First-principles data

HSE06 on r2SCAN geometries predicts that a Zn atom (neighbours O at 1.92, 2.00 and 2.12 Å; H at 1.63 Å; nearest metal Ga at 2.93 Å; 1.64 Å from the defect) at an O vacancy holding one H (charge -1; as H on metal; the missing O was bonded to 1 In, 1 Ga and 2 Zn; nearest metals Zn at 1.6 Å, In at 1.6 Å, Zn at 2.1 Å, Zn at 2.4 Å and Ga at 2.9 Å) in amorphous In-Ga-Zn-O (In:Ga:Zn = 1:1:4) (remark: such values missed their lab check; a learned potential made the glass; it may ionize in a larger cell; metals trap two of the electrons, and in HSE06 such forms are almost never as stable as charge +1; the sign means little, as η is near 1) has a quadrupole coupling C_Q of ⁶⁷Zn of 24.5 MHz and a field-gradient asymmetry η of 0.91.
DFT-r2SCAN predicts that the asymmetric Σ3 (11-1)/(-1-15)[1-10] tilt grain boundary in CsCl-type RhAl has a shortest Al-Al distance of 2.67 Å, a shortest Al-Rh distance of 2.45 Å and a shortest Rh-Rh distance of 2.71 Å.
ωB97M-V//PBE0-D3(BJ) gives the gas-phase reaction Sb(NEt2)3 → Sb(NEt2)2 + NEt2 (remark: not checked against measurements) a bond dissociation enthalpy at 298 K of 227.1 kJ/mol, a Gibbs energy of reaction at 298 K and 1 bar of 162 kJ/mol, a Gibbs energy of reaction at 500 K and 1 bar of 118 kJ/mol and a Gibbs energy of reaction at 700 K and 1 bar of 74 kJ/mol.
rev-vdW-DF2 predicts that Al(CH3CH(CH2)CH3)(CH3O) adsorbed on Al-terminated Al3Ta(110) has a shortest bond from adsorbate Al to surface Ta of 2.71 Å, a shortest bond from adsorbate Al to surface Al of 2.81 Å, a shortest bond from adsorbate O to surface Al of 1.89 Å, a Al-C bond length within the adsorbate of 1.99 Å, a C-C bond length within the adsorbate of 1.53 Å and a Al-O bond length within the adsorbate of 1.86 Å.
r2SCAN+rVV10 predicts that one He atom in amorphous SiO2 with one OH group per six Si atoms (Si36O75H6 model) (at one cell's lowest site, centred 2.98 Å from the nearest atom of the undisturbed glass, closest contact He to O 2.98 Å) (remark: not checked against measurements; the glass is a bond-switching model) has a solution energy (from the free gas, negative if bound) of -0.04 eV and a zero-point correction to the solution energy of 0.01 eV.
r2SCAN+rVV10//rev-vdW-DF2 predicts that the CH2NH* → CH2N* + H* step on the Al-terminated γ-TiAl(110) slab (remark: the same calculation in rev-vdW-DF2 missed its lab check; the slab's lower magnetic state isn't used) has an activation barrier from the adsorbed reactant of 0.58 eV and an energy of the transition state relative to the gas-phase reactant of -1.18 eV.
r2SCAN+rVV10 predicts that the reaction MeOH → OMe* + H* (dissociative adsorption) on (0001)-oriented Ru surface carrying 25% of a monolayer of O in hcp hollows with 2×2 ordering (1.01 nm² cell) has a zero-point correction to the activation barrier (from the adsorbed state) of -0.13 eV, a zero-point correction to the transition-state energy (relative to the separated reactants) of -0.05 eV, a zero-point correction to the adsorption energy before reaction of 0.07 eV and a zero-point correction to the reaction energy (from the separated reactants to the product) of -0.02 eV.
r2SCAN-D4//ωB97X-D3(BJ) predicts that the gas-phase ion-pair formation e⁻ + Ir(CO)(NH3) → Ir(CO)⁻ + NH3⁺ + e⁻ (remark: not checked against measurements; includes a large, rough spin-orbit shift) has a thermochemical threshold energy at 0 K of 10.46 eV.
DFT-HSE06 gives substitutional F at the O site in a-InGaZnO with In:Ga:Zn = 1:2:1 (at an O site originally bonded to Zn at 1.93 Å, Zn at 1.94 Å, Zn at 2.01 Å, Ga at 2.02 Å, Fermi level at the conduction band minimum, against ½F2 and ½O2) (remark: a learned potential made the glass; not checked against measurements; one site in one model) a formation energy (charge +1) of -1.18 eV and a formation energy (charge -1) of 0.27 eV.
HISS predicts that V_O near the a-HfO2/a-InGa3Zn2O8 interface (0.1 Å into the amorphous HfO2 from interface 2, at a site bonded to 2 Hf + 1 In + 1 Zn, Fermi level at the VBM of amorphous InGa3Zn2O8, against O2 molecules) (remark: one site in one model; not converged with the cell's size; not checked against measurements) has a formation energy (charge +1) of 0.93 eV.
ωB97M-V without VV10//ωB97X-D3(BJ) gives gaseous Fe(C2H4)(CO)3 (name: tricarbonyl(ethylene)iron) (remark: not checked against measurements; a ground state's spin is unsure) a mean static electronic polarizability of 16.0 Å³.
ωB97M-V//PBE0-D3(BJ) predicts that the gas-phase reaction SiHCl3 + HF → SiFCl3 + H2 has a reaction enthalpy at 298 K of -125.9 kJ/mol, a Gibbs energy of reaction at 298 K and 1 bar of -118 kJ/mol, a Gibbs energy of reaction at 500 K and 1 bar of -113 kJ/mol and a Gibbs energy of reaction at 700 K and 1 bar of -109 kJ/mol.
PBE0-D3(BJ)//ωB97X-D3(BJ) gives the formation of the Bi(SH)2⁺/SH⁻ ion pair in electron collisions with free Bi(SH)3 molecules (remark: not checked against measurements) a thermochemical threshold energy at 0 K of 7.42 eV.
RPBE//rev-vdW-DF2 gives the reaction cyclo[C(CHC)CHCHCHCH]* → CHCHCHC(CH)CHC* on Rh(111) precovered with 4.0 CO per nm² (1.01 nm² cell) an activation barrier from the adsorbed reactant of 1.26 eV, a reverse activation barrier from the adsorbed product of 0.48 eV and an energy of the transition state less that on the clean surface, both relative to the gas of 0.02 eV.
TASK predicts that O vacancy in the vicinity of the a-InGaZnO4/a-SiO2 interface (model no. 2) (0.5 Å into the amorphous InGaZnO4 from interface 1, at a site bonded to 1 In + 1 Si + 1 Zn) (remark: one site in one model; shallow levels aren't counted; includes a wider rearrangement of the stack; a lower structure may be missing) has a stable charge with the Fermi level at the VBM of amorphous InGaZnO4 of 2 e and a stable charge with the Fermi level at the CBM of amorphous InGaZnO4 of 0.00 e.
r2SCAN-D4//ωB97X-D3(BJ) predicts that the Se(NCO) + Cl⁺ + 2e⁻ channel in the electron ionization of gas-phase SeCl(NCO) (remark: not checked against measurements) has a thermochemical threshold energy at 0 K of 15.54 eV.
RPBE//rev-vdW-DF2 gives the reaction Cu(acac)2* → Cu(acac)* + acac* on Al-terminated θ-CuAl2(001) precovered with 10.9 O per nm² (1.83 nm² cell, acac: acetylacetonate) (remark: the surface itself rearranges; the layer rearranges into a lower form than its reference; an adsorbed state may be short-lived; it may split as it lands; the layer has a lower arrangement that the search missed; counts from the reactant's rearranged layer; the top may be too high, as its layer is in a higher form than the reactant's; only an estimate, as no saddle converged; further bonds break past the saddle) an activation barrier from the adsorbed reactant of 1.06 eV.
DFT-r2SCAN predicts that the H_i defect in zinc-blende GeSi (space group No. 216) (ordered model, charge +1) has a distance from H to Si (the nearest Si) of 1.56 Å, a distance from H to Ge (the nearest Ge) of 1.68 Å, a distance from H to Ge (the 2nd to 4th nearest Ge) of 3.10 Å and a distance from H to Si (the 2nd to 4th nearest Si) of 3.14 Å.
r2SCAN ΔSCF on r2SCAN+rVV10 geometries predicts that a C atom (bonded to 3 H and N; C-N 1.48 Å; one of 7 alike) of intact adsorbed Hf(NMe2)4 on NH2/NH-terminated a-Si3N4 (4.3 NH2 nm⁻², 4.3 NH nm⁻²) (coverage 0.86 per nm²) (remark: its lab check passed, but had no case like this; one small patch, and a learned potential made the glass; the surface is metastable, as it has a lower form; a bond of the surface opens) has a core-level C 1s binding energy (from the vacuum level of the adsorbate-free surface, calibrated to one measured line) of 289.87 eV.
r2SCAN-D4//ωB97X-D3(BJ) predicts that gaseous Se(iPr)2 (name: diisopropylselenium) (remark: not checked against measurements; the ion is at best metastable) has an adiabatic electron affinity (the anion is in loosely held pieces) of -0.22 eV and an anion vertical detachment energy (the anion is in loosely held pieces) of 1.90 eV.
CCSD(T)//PBE0-D3(BJ) predicts that the gas-phase reaction PH2(tBu) + HF → PH2F + isobutane (remark: not checked against measurements; the barrier from the reactants' complex may be much higher) has an activation enthalpy at 298 K (one step, from separated reactants) of 271.4 kJ/mol.
RPBE-D3//r2SCAN+rVV10 gives Si(OEt)4 adsorbed on amorphous HfO2 with 6.7 OH per nm² (coverage 0.84 per nm², intact) (remark: not checked against measurements; one small patch, and a learned potential made the glass; a bond of the surface opens) an adsorption energy (negative if bound) of -1.44 eV.
LC-ωPBE-D3(BJ)/SMD//B3LYP-D4 predicts that the aqueous cleavage of the B-N bond of B(NH2)(OH)-NHB(NH2)2 (a cluster model of boron nitride) by OH⁻ (3 further explicit waters, etchant at 1 mol/L, associative path) (remark: this method missed its lab check; the change with temperature is unreliable) has a log10 of the Eyring rate per bond in s⁻¹ (80 °C, 1 mol/L of etchant) of -2.3.
DFT-r2SCAN predicts that a regular Ge-O bond near the interface of GeO2 on Ge(001) (1.4 Å into the amorphous GeO2 from interface 1, total charge 0, reaction: Ge-O + HF → Ge-F + H-O) (remark: one path at one site in one model; may include a change elsewhere in the stack; the bonds that change differ from those named; more than one step, with one saddle converged; the reactants have a lower arrangement; only H's modes are counted, with one too many at the saddle; not checked against measurements) has a zero-point correction to the forward barrier (with hydrogen) of 0.006 eV, a zero-point correction to the forward barrier (with deuterium) of 0.004 eV, a zero-point correction to the reverse barrier (with hydrogen) of -0.014 eV, a zero-point correction to the reverse barrier (with deuterium) of -0.010 eV, a zero-point correction to the reaction energy (with hydrogen) of 0.021 eV and a zero-point correction to the reaction energy (with deuterium) of 0.015 eV.